DFT results

- Al1 N1, H interstitial paired with Al-site Zn, charge -1, spin 1/2, about Cs symmetry, nucleus: N with 3 Al at 1.84 to 1.88 Å, 1 Zn at 2.04 Å and 1 H at 2.07 Å, 2.07 Å from the atom with the most spin, mean of 2 alike: HSE (remark: this charge is never the stable one) ¹⁴N Fermi contact hyperfine constant 18.0 MHz, dipolar hyperfine coupling T of ¹⁴N (A∥ = A_iso + 2T) 4.41 MHz, atomic spin population (Voronoi partitioning) 0.081 electrons, s contribution to the site's PAW-sphere spin magnetisation 0.007 electrons, local p-channel spin population (PAW-sphere projection) 0.057 electrons
- Ga1 N1, Rh interstitial, charge +1, spin 1, about C3v symmetry, nucleus: N with 4 Ga at 1.94 to 1.95 Å, 5.52 Å from the atom with the most spin, mean of 3 alike: PBEsol on HSE06 geometries ¹⁴N Fermi contact hyperfine constant 1.65 MHz, dipolar hyperfine coupling T of ¹⁴N (A∥ = A_iso + 2T) 0.23 MHz, ¹⁴N quadrupole coupling constant e²qQ/h 0.05 MHz, atomic spin population (Voronoi partitioning) 0.010 electrons
- B1 N1 (F4̄3m), B-site Mg, charge +1, spin 1, about C3v symmetry, nucleus: N with 4 B at 1.55 to 1.57 Å, 2.37 Å from the atom with the most spin, mean of 6 alike: PBEsol on HSE06 geometries (remark: probably depends on the cell's size) ¹⁴N Fermi contact hyperfine constant 1.07 MHz, dipolar hyperfine coupling T of ¹⁴N (A∥ = A_iso + 2T) 1.30 MHz, ¹⁴N quadrupole coupling constant e²qQ/h 0.21 MHz, atomic spin population (Voronoi partitioning) 0.046 electrons